1. gaseous Ta(NtBu)Br, name: bromo(tert-butylimido)tantalum: r²SCAN-D4//ωB97X-D3(BJ) (remark: a ground state's spin is unsure) Eel(S = 1) − Eel(S = 0) 0.01 eV
2. gaseous Hf(OMe)⁺, singlet, cation of: methoxohafnium: B2GP-PLYP-D3(BJ)//ωB97X-D3(BJ) Eel(S = 1) − Eel(S = 0) 0.54 eV